DFT results

1. monoclinic AlAu<sub>7</sub> in P2/m: EAM (force field) Voigt–Reuss–Hill shear modulus 26.34 GPa, polycrystalline Young's modulus (Hill) 74.63 GPa, ν<sub>VRH</sub> 0.416, polycrystalline longitudinal sound velocity 3.274 km/s, shear sound speed (polycrystalline) 1.238 km/s, θ<sub>D</sub> from elastic constants 162.7 K
2. HfZrPtTe6 in Cm: r²SCAN+rVV10 Voigt–Reuss–Hill shear modulus 17.40 GPa, polycrystalline Young's modulus (Hill) 43.37 GPa, ν<sub>VRH</sub> 0.246
3. monoclinic O in C2/c: r²SCAN+D3(BJ) (remark: doubtful: it relaxed to a cell whose proportions differ from the given one's by over 8%) Voigt–Reuss–Hill shear modulus 3.10 GPa, polycrystalline Young's modulus (Hill) 7.89 GPa, energy relative to the Cmcm phase 137.1 meV per atom, ν<sub>VRH</sub> 0.271
4. NiFe3O6 in Cmmm: CHGNet 0.3.0 (machine-learned potential) (remark: not the ground state) Voigt–Reuss–Hill shear modulus 39.24 GPa, polycrystalline Young's modulus (Hill) 109.4 GPa, ν<sub>VRH</sub> 0.394, polycrystalline longitudinal sound velocity 6.751 km/s, shear sound speed (polycrystalline) 2.823 km/s, θ<sub>D</sub> from elastic constants 429.2 K